* LaSe2 (P21/c): r2SCAN+rVV10 with HSE06 band edges p-type doping limit above the VBM -0.79 eV
* As2Se3 (P-1): r2SCAN+rVV10 with HSE06 band edges p-type doping limit above the VBM -0.48 eV
* orthorhombic Ag2GeS2Te (#44): r2SCAN+rVV10 with HSE06 band edges p-type doping limit above the VBM -0.32 eV, n-type pinning energy below the conduction band minimum -0.01 eV
* monoclinic Ca9CdO10 (#12): r2SCAN with HSE06 band edges (remark: only lower bounds) p-type doping limit above the VBM 0.24 eV, n-type pinning energy below the conduction band minimum 1.46 eV
* triclinic P4RuSi4 (#1): r2SCAN with HSE06 band edges p-type doping limit above the VBM 0.41 eV, n-type pinning energy below the conduction band minimum -0.21 eV
* orthorhombic Mg3MoN4 (#31): r2SCAN with HSE06 band edges (remark: only lower bounds) p-type doping limit above the VBM 1.15 eV, n-type pinning energy below the conduction band minimum -0.02 eV
* α-elemental boron (#166): r2SCAN with HSE06 band edges p-type doping limit above the VBM -1.16 eV, n-type pinning energy below the conduction band minimum -0.46 eV
* orthorhombic Ca2SrTe3 (#71): r2SCAN+rVV10 with HSE06 band edges (remark: only lower bounds) p-type doping limit above the VBM -0.50 eV, n-type pinning energy below the conduction band minimum -1.12 eV